Formula	Space group	Case	Method	Remark	Result
orthorhombic Pb₃SnTe₄ (010) surface	Pmm2, #25	-	r²SCAN+rVV10	-	surface energy σ 0.35 J/m²
monoclinic Ni₉Au₂O₁₃	Cm, #8	-	DFT-r2SCAN	-	volume per atom 10.6 Å^3/atom
orthorhombic MgSiN₂ (210) surface	-	-	DFT-r2SCAN	may be polar	surface energy σ 2.33 J/m²
orthorhombic CuAsO₄	Cmmm, #65	-	r²SCAN+U+rVV10	-	volume per atom 9.3 Å^3/atom
rhombohedral Ti₃₆N₄₃H	R3, #146	nonmagnetic calculation	DFT-r2SCAN	-	ΔH_f -1.76 eV/atom
triclinic BaSr₁₆Bi₇Sc₇WO₄₈	P1̄, #2	-	DFT-HSE06	-	calculated E_g 3.45 eV
tetragonal ZrCo₄B₄	P4₂/n, #86	-	DFT-r2SCAN	-	ΔH_f -0.45 eV/atom
orthorhombic Al₄As₂Se₃	Imm2, #44	-	DFT-HSE06	-	calculated E_g 2.15 eV